Computed values

compound, symmetry, system, method, remark, result
strontium(311), "Im3̄m, cubic", film 5.1 angstroms in thickness, AM05, doubtful, density of states within about 0.2 eV of the Fermi level 0.671 states/eV per atom
ε-copper(I) antimonide, "Pmmn, orthorhombic", -, PBE+D4, -, density of states within about 0.2 eV of the Fermi level 0.317 states/eV per atom
fluorite-type Al2Cu, Fm-3m, "(110) surface, 8.1 Å film", PBEsol+D3(BJ), -, density of states within about 0.2 eV of the Fermi level 0.475 states/eV per atom
CaPd2Ge2, I4/mmm, "(100) surface, 6.4 Å film", DFT-LDA, -, density of states within about 0.2 eV of the Fermi level 0.549 states/eV per atom
WThB₄(010), "Cmmm, orthorhombic", film 4.8 angstroms in thickness, r2SCAN meta-GGA, -, density of states within about 0.2 eV of the Fermi level 0.870 states/eV per atom
PdTiSi₂(100), "Pmn2₁, orthorhombic", film 7.8 angstroms in thickness, rSCAN, -, density of states within about 0.2 eV of the Fermi level 0.504 states/eV per atom
PtTiSiGe, "Pmn2₁, orthorhombic", -, DFT (PBEsol), -, density of states within about 0.2 eV of the Fermi level 0.427 states/eV per atom
ZrHfCN(112̄0), "R3m, rhombohedral", film 9.7 angstroms in thickness, DFT (PBEsol), -, density of states within about 0.2 eV of the Fermi level 0.381 states/eV per atom
NiPtFe(112̄0), "P3m1, trigonal", film 5.3 angstroms in thickness, DFT-LDA, -, density of states within about 0.2 eV of the Fermi level 1.157 states/eV per atom; spin polarisation near the Fermi level -63.74 %; largest spin moment on one atom 3.081 μB
AlRu₂Nb, "P4/mmm, tetragonal", -, MS2, -, density of states within about 0.2 eV of the Fermi level 0.278 states/eV per atom; mean Fermi velocity 4.768 10⁵ m/s
IrWO₄, "Cmmm, orthorhombic", -, DFT (PBE), -, density of states within about 0.2 eV of the Fermi level 0.278 states/eV per atom; shear modulus (Hill average) 92.41 GPa; Young's modulus (Hill average) 248.2 GPa
AgInTe₂, "P4̄2₁m, tetragonal", -, r2SCAN meta-GGA, -, density of states within about 0.2 eV of the Fermi level 0.197 states/eV per atom
AlAu, -, "(100) slab, roughly 13 Å in thickness, outermost Al sites occupied by Sn", DFT (PBEsol), doubtful, density of states within about 0.2 eV of the Fermi level 0.367 states/eV per atom
C49 titanium disilicide(001), "Cmcm, orthorhombic", film 8.9 angstroms in thickness, SCAN, doubtful, density of states within about 0.2 eV of the Fermi level 0.317 states/eV per atom
WV₂C₃(101̄0), "P6̄2c, hexagonal", film 8.5 angstroms in thickness, DFT (PBE), -, density of states within about 0.2 eV of the Fermi level 0.502 states/eV per atom
titanium(II) selenide, "Pnma, orthorhombic", -, DFT (PBE), -, density of states within about 0.2 eV of the Fermi level 0.579 states/eV per atom